Computed values

We ran transition-state theory on rev-vdW-DF2//r2SCAN+rVV10 (no better than guessing on published processes) on the initial uptake of (cyclopentadienyl)tris(dimethylamido)hafnium after the inhibitor aniline (100 Pa; a full layer wherever it stays) on pristine W(110) compared to a-SiO2 with a surface OH density of 4.1 per nm² (precursor at 10 Pa) (remark: this method missed its lab check on sticking probabilities; first steps on ideal surfaces, not a film's selectivity; one patch of a glass that a learned potential made; the slab has a lower form; this approach missed its lab check on selectivity; uptake on W(110) is rough) and found that its log10 of the relative uptake rate on W(110) versus SiO2 at 150 °C is -6.6, its log10 of the relative uptake rate on W(110) versus SiO2 at 250 °C is -7.5 and its log10 of the relative uptake rate on W(110) versus SiO2 at 350 °C is -8.0.